[WC] AuLaGe (P63mc, No. 186), (11-20) facet, t_film = 9.0 Å: work function φ = 3.20 eV